DFT results

## In3AlN3As (Pm, no. 6), neutral indium vacancy defect (site 3 of 3), 32-atom cell, from the pure elements
r2SCAN results
energy of formation: 1.83 eV